We ran RPBE ΔSCF on r²SCAN+rVV10 geometries on a surface N atom (bonded to H and 3 Ti, and to Hf of the adsorbate; donating an H bond to O; level with the adsorbate-free surface's top heavy atom; one of 3 alike) beside intact adsorbed Hf(OMe)4 on TiN(111), with a full layer of NH in the places of the next N (coverage 1.08 per nm²) (remark: its lab check passed, but had no case like this; an idealized termination) and found that its N 1s core-level binding energy relative to E_F (calibrated against one experimental peak) is 396.55 eV and its N 1s core-level shift with respect to the substrate line is -0.67 eV. When an N atom (in a molecule with no bond to the surface; bonded to 3 C; accepting an H bond from O) of intact adsorbed NMe3 on silicon (100) surface (2×1) whose dimers each carry one hydrogen atom and one OH group, with all the groups on the same side of the row (coverage 0.85 per nm²) is calculated with HSE06 ΔSCF on r²SCAN+rVV10 geometries (remark: the surface is metastable, as it has a lower form), the binding energy E_b of the nitrogen 1s level with respect to the vacuum level of the surface without adsorbates (calibrated to one measured line) is 404.57 eV. When an N atom (bonded to 2 C and Hf, and to Hf of the surface; one of 2 alike) of intact adsorbed HfCp(NMe2)3 on fluorinated (001) surface of monoclinic HfO2 with a bridging F coverage of 7.6 nm⁻² (coverage 0.95 per nm²) is calculated with PBEsol ΔSCF on r²SCAN+rVV10 geometries (remark: its lab check passed, but had no case like this; one of several forms of this termination; the surface is metastable, as it has a lower form), the binding energy E_b of the nitrogen 1s level with respect to the vacuum level of the surface without adsorbates (calibrated to one measured line) is 403.58 eV.